Simulation summary

Sc-Hf compound ScHf3 (P6_3/mmc), (0001) slab, 10.1 Å thick film
functional: PW91
remark: doubtful: it includes the strain energy of another functional's geometry
surface formation energy: 1.60 J/m2

MoS2 (molybdenum(IV) sulfide), neutral vacant S site (Vac_S) in a sheet, -2.4% in-plane biaxial strain, 36-atom supercell, S-rich conditions
functional: PET-OMat-S (machine-learned potential)
E_f: 2.63 eV